When Ru3CuPtNi7 (space group Pmmm) is calculated with GGA-PBEsol, the energy of formation is 0.2 eV per atom.